Simulation summary

r2SCAN gives F migration by the interstitial mechanism in bixbyite In2O3 in Ia-3 (path: the lowest for long-range travel, charge -1) (remark: not checked against measurements) an E_mig of 1.77 eV, a migration volume (positive if pressure raises the barrier) of 1.4 Å3, a minimum ∂E_m/∂ε_biax over orientations, (001) plane, tensile strain positive of -58 meV/%, a rate of change of the diffusion barrier with equibiaxial tensile strain in the (001) plane, highest value over orientations of 53 meV/%, a minimum strain derivative of the migration barrier over orientations, uniaxial stress along [110] (tensile strain positive) of -57 meV/% and a (∂E_m/∂ε)_max over orientations, uniaxial stress along [110], tension positive of 30 meV/%.
r2SCAN gives Pt interstitial migration in AlN2Ti in No. 141 (alloy with ordered site occupancies) (remark: not checked against measurements) a migration barrier E_m (∥ [100]) of 2.13 eV, an E_m (3D) of 2.51 eV and a highest saddle-point energy along the Pt diffusion path relative to bulk Pt of 11.68 eV.
HSE06 predicts that diffusion of the Zr_La-V_La complex in A-lanthana (path: the lowest for long-range travel within one plane, charge -2) (remark: not checked against measurements) has an E_mig of 1.78 eV.
RPBE gives Al_Pt-V_Pt pair in platinum dialuminide (PtAl2) in No. 225 (remark: the same calculation in r2SCAN missed its lab check on diffusion in compounds; a lower path may exist) an E_mig of 2.09 eV and an activation energy for diffusion (formation + migration), stoichiometric crystal at 300 °C of 4.86 eV.
optB86b-vdW on r²SCAN geometries predicts that vacancy-mediated Mo diffusion in ruthenium (Ru) in No. 194 (substitutional on the Ru site, paired with V_Ru) (remark: not checked against measurements) has an E_m (3D) of 2.27 eV, a highest transition-state energy among the impurity hops, referenced to the ground-state impurity–vacancy complex of 1.56 eV and a binding energy of the solute–vacancy pair (positive values mean binding) of 0.02 eV.
PBEsol gives Ir vacancy in Ir in Fm-3m (remark: the same calculation in r2SCAN missed its lab check on diffusion in compounds, but not in pure metals) an E_mig of 2.80 eV and an E_f + E_m of 4.69 eV.
r2SCAN predicts that diffusion of the interstitial H along the Σ3 (112)[1-10] symmetric tilt grain boundary in rock-salt TiN (remark: not checked against measurements) has a [1-10] migration barrier of 1.48 eV, a [11-1] migration barrier of 2.15 eV, a minimum migration barrier over directions, relative to the bulk value of 1.19 eV and a migration barrier in the easiest direction minus the bulk's, plus the segregation energy of -1.60 eV.
PBEsol predicts that a single nickel atom adsorbed on the aluminum-terminated (111) face of NiAl in the CsCl structure (non-reconstructed surface, lowest-γ termination) (remark: the same calculation in r2SCAN missed its lab check on pure metals' adatoms; this ideal face wouldn't be stable in equilibrium) has an energy barrier to migration of 1.50 eV.
r2SCAN gives diffusion of the Ge_Si-V_Si complex in diamond cubic silicon in No. 227 (path: the lowest for long-range travel, charge 0) an E_mig of 0.53 eV.
RPBE gives Mo vacancy in Al8Mo3 in C2/m (cell with β = 101°) (remark: the same calculation in r2SCAN missed its lab check on diffusion in compounds; a lower path may exist; uses lower magnetic states in which it wasn't relaxed; the path runs obliquely to this direction) an energy barrier for migration in the a direction, E_m of 4.08 eV and an E_a for diffusion ∥ a, including the formation energy, stoichiometric material at 300 °C of 5.66 eV.
PBEsol gives the Ta adatom on TaSi2(10-10) (C40 structure, Si-terminated) (most stable of the surface-atom displacements tried in the original surface cell) (remark: the same calculation in r2SCAN missed its lab check on pure metals' adatoms; its lowest form is Ta on Si's site plus Si adatom; a lower path may exist; may not be converged with the cell's size; this form of the face wouldn't be stable in equilibrium) an energy barrier to migration parallel to [010] of 1.64 eV, an E_f + E_m, diffusion ∥ [010], stoichiometric, 300 °C of 3.19 eV and a relative saddle energy (path ∥ [010], unreconstructed defect taken as zero) of 1.14 eV.
r2SCAN predicts that Al interstitial migration in dimolybdenum nitride (Mo2N) in No. 141 (remark: not checked against measurements; the host's order may not be its lowest; the perfect host can distort, which makes this less sure; a lower, rearranged form of the interstitial may be missing; a lower, disordered structure isn't counted) has an E_m (3D) of 0.48 eV, a highest saddle-point energy along the Al diffusion path relative to bulk Al of 5.58 eV, an E_int − E_min, with E_int for the true interstitial and E_min for the lowest-energy form, on a host site of 0.01 eV and a migration barrier for purely interstitial diffusion, without occupying a host lattice site of 0.47 eV.